Simulation summary

Within r2SCAN, Ti3MoCo2Si2Ge (space group Pm) (remark: doubtful: the cell and its end members may not have kept one structure) is found to have a mixing energy relative to Ti$_3$MoCo$_2$Si$_3$ and Ti$_3$MoCo$_2$Ge$_3$ in the Amm2 structure of -18.75 meV per atom.
Ti3MoCo2SiGe2 (space group Pm) was studied in PBEsol (remark: doubtful: the cell and its end members may not have kept one structure), where its mixing energy relative to Ti$_3$MoCo$_2$Si$_3$ and Ti$_3$MoCo$_2$Ge$_3$ in the Amm2 structure equals 12.72 meV per atom.